Ni in Rh at 450 K; DFT-r2SCAN; ΔG_seg at grain boundaries: -0.205 eV; segregation energy at the most favourable site: -0.256 eV; volume change per dissolved impurity atom: -2.646 Å^3
Y in Co at 450 K; DFT-r2SCAN; ΔG_seg at grain boundaries: -2.445 eV; segregation energy at the most favourable site: -2.941 eV; volume change per dissolved impurity atom: 13.940 Å^3
Tl in the Au matrix (T = 450 K); DFT-r2SCAN; ΔG_seg at grain boundaries: -0.469 eV; segregation energy at the most favourable site: -0.547 eV; volume change per dissolved impurity atom: 6.895 Å^3
Au in Co at 550 K; DFT-r2SCAN; ΔG_seg at grain boundaries: -0.791 eV; segregation energy at the most favourable site: -1.236 eV; volume change per dissolved impurity atom: 6.983 Å^3
O in the Pd matrix (T = 750 K); DFT-r2SCAN; ΔG_seg at grain boundaries: -0.588 eV; segregation energy at the most favourable site: -0.946 eV; volume change per dissolved impurity atom: 12.903 Å^3
Cd in the W matrix (T = 550 K); DFT-r2SCAN; ΔG_seg at grain boundaries: -1.394 eV; segregation energy at the most favourable site: -1.623 eV; volume change per dissolved impurity atom: 2.620 Å^3
Re in the Ni matrix (T = 450 K); DFT-r2SCAN; ΔG_seg at grain boundaries: -0.077 eV; segregation energy at the most favourable site: -0.128 eV; volume change per dissolved impurity atom: 4.384 Å^3
Tl in Ti at 600 K; DFT-r2SCAN; ΔG_seg at grain boundaries: -0.370 eV; segregation energy at the most favourable site: -0.432 eV; volume change per dissolved impurity atom: 4.561 Å^3